Calculated properties

HSE06 hybrid DFT predicts that interstitial-type H defect near the boundary of non-crystalline Al<sub>2</sub>O<sub>3</sub> on non-crystalline InGa<sub>3</sub>Zn<sub>2</sub>O<sub>8</sub> (distance to interface 1 = 4.0 Å, in a-InGa<sub>3</sub>Zn<sub>2</sub>O<sub>8</sub>, CN(O) = 1 at q = +1, CN(Ga) = 1 and CN(Zn) = 1 at q = -1) (remark: one site in one model; shallow levels aren't counted) has a Fermi-level-independent charge state in the band gap of amorphous InGa<sub>3</sub>Zn<sub>2</sub>O<sub>8</sub> of 1 e. r2SCAN meta-GGA gives V_O–H complex near the a-HfO<sub>2</sub>/a-InGa<sub>3</sub>Zn<sub>2</sub>O<sub>8</sub> interface (z = 0.1 Å into amorphous HfO<sub>2</sub>, with z = 0 at interface 2) (remark: one site in one model; shallow levels aren't counted; the passivant doesn't stay bonded at the defect; a nearby site is lower; a lower state of another sort isn't counted) a Fermi-level-independent charge state in the band gap of amorphous InGa<sub>3</sub>Zn<sub>2</sub>O<sub>8</sub> of 3 e.